Al6NP4As (space group P3m1)
functional: HSE06
theoretical Eg^dir: 0.978 eV